Calculated properties

HSE06 (relaxed in HSE06) gives interstitial H in amorphous InGaZnO4 of low density (5.53 g/cm³) (168-atom sample no. 2) (remark: a learned potential made the glass; not checked against measurements; the RPA puts such levels lower in energy) a position of the (+1/-1) defect level below the bottom of the conduction band (energetically most favourable site for each charge, hydride centres only at -1) of -0.84 eV and a thermodynamic (+1/-1) level measured downwards from the conduction band minimum, with the site optimized separately for each charge state of -0.54 eV.